Simulation summary

Task: estimate the r²SCAN result for HfTi3Si2C6 (space group P3m1) (-0.75% biaxial strain in the (0001) plane).
Answer: out-of-plane strain ε_⊥ for the (0001) orientation 0.543 %

Task: estimate the r²SCAN result for wurtzite BeS (space group P63mc) (+2% biaxial strain in the (0001) plane).
Answer: out-of-plane strain ε_⊥ for the (0001) orientation -0.644 %

Task: estimate the r²SCAN result for ordered Mg0.5Cd0.5O (space group R3m) ((0001) biaxial strain, ε = +1.2%).
Answer: out-of-plane strain ε_⊥ for the (0001) orientation -0.883 %

Task: estimate the GGA-PBEsol result for PuCl3 (space group P6_3/m) ((0001) biaxial strain, ε = +4.5%).
Answer: out-of-plane strain ε_⊥ for the (0001) orientation -3.723 %

Q: What does r2SCAN+D3(BJ) give for ordered WTiS3.5Se0.5 (space group P3m1) ((0001) biaxial strain, ε = -1.5%)?
A: The out-of-plane strain ε_⊥ for the (0001) orientation is 0.527 %.

Q: What does r2SCAN+D3(BJ) give for ordered Hf0.5Zr0.5S0.75Se1.25 (space group P3m1) ((0001) biaxial strain, ε = -1.5%)?
A: The out-of-plane strain ε_⊥ for the (0001) orientation is 0.653 %.

Q: What does HSE give for RbLiSnCl6 (space group P312) ((0001) biaxial strain, ε = +1.6%)?
A: The out-of-plane strain ε_⊥ for the (0001) orientation is -1.538 %.

Task: estimate the r²SCAN result for Nb2AlC (space group R-3m) (-1.5% biaxial strain in the (0001) plane).
Answer: out-of-plane strain ε_⊥ for the (0001) orientation 1.235 %

Q: What does HSE give for ordered CdSe0.2Te0.8 (space group R3m) ((0001) biaxial strain, ε = -2%)?
A: The out-of-plane strain ε_⊥ for the (0001) orientation is 1.596 %.

Q: What does HSE give for Al3B2P3As2 (space group R3m) ((0001) biaxial strain, ε = +1.5%)?
A: The out-of-plane strain ε_⊥ for the (0001) orientation is -0.614 %.

Task: estimate the r2SCAN+D3(BJ) result for gamma-InSe (space group R3m) (-1% biaxial strain in the (0001) plane).
Answer: out-of-plane strain ε_⊥ for the (0001) orientation 0.764 %

Task: estimate the r²SCAN result for ScAl3N4 (space group P3m1) (-3% biaxial strain in the (0001) plane).
Answer: out-of-plane strain ε_⊥ for the (0001) orientation 2.002 %

Q: What does HSE give for ordered Mg0.25Hg0.25Zn0.5S (space group R3m) ((0001) biaxial strain, ε = -2.4%)?
A: The out-of-plane strain ε_⊥ for the (0001) orientation is 1.738 %.

Task: estimate the HSE result for Ga2AlAs3 (space group P3m1) ((0001) biaxial strain, ε = +3.6%).
Answer: out-of-plane strain ε_⊥ for the (0001) orientation -1.261 %

Q: What does r²SCAN give for NiAs-type MgSe ((0001) biaxial strain, ε = +0.75%)?
A: The out-of-plane strain ε_⊥ for the (0001) orientation is -0.272 %.

Task: estimate the GGA-PBEsol result for MgZn2S2Se (space group P3m1) ((0001) biaxial strain, ε = +1%).
Answer: out-of-plane strain ε_⊥ for the (0001) orientation -0.711 %

Task: estimate the GGA-PBEsol result for Ba2ScBiO6 (space group R-3) ((0001) biaxial strain, ε = +2%).
Answer: out-of-plane strain ε_⊥ for the (0001) orientation -1.312 %

Q: What does HSE06+D3 give for HfSe2 (space group R-3m) ((0001) biaxial strain, ε = +1.5%)?
A: The out-of-plane strain ε_⊥ for the (0001) orientation is -0.671 %.

Q: What does r²SCAN give for ordered In0.2Ga0.8P0.6Sb0.4 (space group R3m) ((0001) biaxial strain, ε = -1.5%)?
A: The out-of-plane strain ε_⊥ for the (0001) orientation is 0.713 %.

Q: What does GGA-PBEsol give for GaAl5N5P (space group P3m1) ((0001) biaxial strain, ε = +2%)?
A: The out-of-plane strain ε_⊥ for the (0001) orientation is -1.495 %.

Task: estimate the GGA-PBEsol result for ScAgO2 (space group P6_3/mmc) ((0001) biaxial strain, ε = -0.5%).
Answer: out-of-plane strain ε_⊥ for the (0001) orientation 0.254 %

Q: What does r²SCAN give for AlBNP (space group P3m1) ((0001) biaxial strain, ε = -0.75%)?
A: The out-of-plane strain ε_⊥ for the (0001) orientation is 0.210 %.

Task: estimate the HSE06+D3 result for Bi4Sb2S3 (space group P-3m1) (+2.25% biaxial strain in the (0001) plane).
Answer: out-of-plane strain ε_⊥ for the (0001) orientation -2.252 %

Q: What does GGA-PBEsol give for ordered Sc0.5In0.5N (space group R-3m) ((0001) biaxial strain, ε = +1.5%)?
A: The out-of-plane strain ε_⊥ for the (0001) orientation is -0.796 %.

Task: estimate the r²SCAN result for wurtzite BeTe ((0001) biaxial strain, ε = +2.4%).
Answer: out-of-plane strain ε_⊥ for the (0001) orientation -0.705 %

Q: What does HSE give for Bi2O2S (space group P-3m1) (+2% biaxial strain in the (0001) plane)?
A: The out-of-plane strain ε_⊥ for the (0001) orientation is -1.960 %.

Q: What does HSE give for RbAlPH (space group P6_3mc) ((0001) biaxial strain, ε = +1.5%)?
A: The out-of-plane strain ε_⊥ for the (0001) orientation is -0.922 %.

Q: What does r²SCAN give for NaBC (space group P63/mmc) (-1.5% biaxial strain in the (0001) plane)?
A: The out-of-plane strain ε_⊥ for the (0001) orientation is 0.065 %.

Task: estimate the r²SCAN result for Pb4SnS4Se (space group R-3m) (-1% biaxial strain in the (0001) plane).
Answer: out-of-plane strain ε_⊥ for the (0001) orientation 1.026 %

Task: estimate the HSE result for Al3NP2 (space group P3m1) (-3% biaxial strain in the (0001) plane).
Answer: out-of-plane strain ε_⊥ for the (0001) orientation 1.420 %

Q: What does HSE give for ThNF (space group R-3m) (+1.5% biaxial strain in the (0001) plane)?
A: The out-of-plane strain ε_⊥ for the (0001) orientation is -1.265 %.

Task: estimate the HSE result for ordered Cd0.375Hg0.25Zn0.375S (space group P3m1) ((0001) biaxial strain, ε = -1%).
Answer: out-of-plane strain ε_⊥ for the (0001) orientation 0.751 %